Q: What does ωB97M-V//PBE0-D3(BJ) give for the gas-phase reaction WBr4 → WBr3 + Br?
A: The BDE at 298 K is 295.6 kJ mol⁻¹, the Δ_rG (298 K, 1 bar) is 254 kJ mol⁻¹, the Δ_rG (500 K, 1 bar) is 224 kJ mol⁻¹ and the Δ_rG (700 K, 1 bar) is 193 kJ mol⁻¹.

Q: What does r2SCAN on HSE06 geometries give for a H_i center in m-HfO2 (charge 0, spin 1/2, about C1 symmetry, nucleus: O with 4 Hf at 2.12 to 2.25 Å and 1 H at 2.20 Å, 2.2 Å from the atom with the most spin) (remark: this charge is never the stable one)?
A: The eQV_zz/h at the ¹⁷O nucleus is -0.72 MHz and the net spin within the atom's Voronoi cell is 0.048 electrons.

Task: estimate the optB88-vdW//rev-vdW-DF2 result for the cleavage of cyclo[CH(SiH2)CHCHCHCH]* to C5H5* and SiH2* over Si-terminated RhSi(011) (MnP-type cell with b < a < c) (remark: the same calculation in rev-vdW-DF2 missed its lab check).
Answer: reaction barrier measured from the adsorbed reactant 0.72 eV

Q: What does r2SCAN give for an O atom (neighbours In at 2.09 Å (which has 5 O), In at 2.20 Å (5 O), In at 2.23 Å (6 O), In at 2.30 Å (6 O); 2.4 Å from the defect) at an O vacancy (charge +1; the missing O was bonded to 2 In and 2 Ga; nearest metals Ga at 1.9 Å, In at 2.1 Å, Ga at 2.5 Å, In at 2.6 Å and Ga at 3.4 Å) in a-InGaZnO4 at a low density of 5.53 g/cm³ (remark: not checked against measurements; a learned potential made the glass; this form is never the stable one in HSE06)?
A: The ¹⁷O isotropic hfcc is -60.3 MHz, the principal value of A(¹⁷O) with the smallest magnitude is -52.0 MHz, the ¹⁷O HFC tensor principal value of intermediate magnitude is -52.3 MHz and the ¹⁷O hyperfine coupling A_zz (largest-magnitude principal value) is -76.5 MHz.

Q: What does transition-state theory on optB88-vdW//r2SCAN+rVV10 give for the reaction [Cl]* + Ru(EtCp)2 → EtCp* + [Cl]Ru(EtCp) (Ru(EtCp)2 = bis(ethylcyclopentadienyl)ruthenium) at a full inhibitor layer of chlorotrimethylsilane (bound by SiMe3Cl → SiC3H9* + Cl*; 2.2 per nm²), less one molecule per cell, on bare TiN(100) (1.78 nm² cell, gas at 10 Pa) (remark: not checked against measurements; no saddle was found; the products lie above the transition state; with estimated vibrations)?
A: The log10 of the reactive uptake coefficient at 250 °C is -19.0.

Task: estimate the PBEsol result for a single Ti adatom on bare WC(0001), ending in W (unreacted with the surface) (remark: the same calculation in r2SCAN+rVV10 missed its lab check).
Answer: adatom adsorption energy vs. free atom, sign chosen so that positive means bound 5.17 eV

Q: What does RPBE//r2SCAN+rVV10 give for (2×1) Si(100) with Cl on every dimer atom, one each, after 0.8 nm⁻² of the Cl is displaced by F (1.18 nm² surface cell) (remark: r2SCAN+rVV10 missed its lab check on level shifts)?
A: The vacuum potential energy step change from the unmodified surface, relative to the deep-slab potential is 0.05 eV.

Q: What does optB88-vdW//rev-vdW-DF2 give for the reaction Ru(dmbd)* + O* → Ru(CH3C(CH)C(CH2)CH3)* + OH* on Ru(0001) (dmbd: 2,3-dimethylbutadiene) (remark: the same calculation in rev-vdW-DF2 missed its lab check)?
A: The E_a relative to separately adsorbed reactants is 1.74 eV.